DFT results

Compound  Theory  Result
cubic Sc₃InN (111)/rhombohedral MoS₂ (0001) interface  r2SCAN+rVV10  shortest nearest-neighbour distance across the interface 2.50 Å; interface dipole -0.84 eV
orthorhombic YGe (111)/InSe (0001) (P6₃/mmc) interface  r2SCAN+rVV10  shortest nearest-neighbour distance across the interface 2.92 Å; interface dipole -0.50 eV
P6/mmm LaCu2(0001) on I-42d AgAlTe2(101)  r2SCAN+rVV10  shortest nearest-neighbour distance across the interface 3.13 Å; interface dipole -1.45 eV
cubic FeCo (110)/cubic Cu₃TaSe₄ (110) interface  r2SCAN+rVV10  shortest nearest-neighbour distance across the interface 2.43 Å; interface dipole -0.94 eV
cubic Rh (111)/monoclinic Lu₂SiO₅ (11-1) interface  r2SCAN+rVV10  shortest nearest-neighbour distance across the interface 2.05 Å; interface dipole 1.72 eV
Fm-3m SnTe(100) on Ia-3 In2O3(100)  r2SCAN+rVV10  shortest nearest-neighbour distance across the interface 2.00 Å
I4/mcm Ta2Ni(110) on P41212 SiO2(101)  r2SCAN+rVV10  shortest nearest-neighbour distance across the interface 2.12 Å; interface dipole -2.07 eV
tetragonal HfO₂ (001)/SiO₂ (001) (P4₁2₁2) interface  r2SCAN+rVV10  shortest nearest-neighbour distance across the interface 1.64 Å; interface dipole -1.35 eV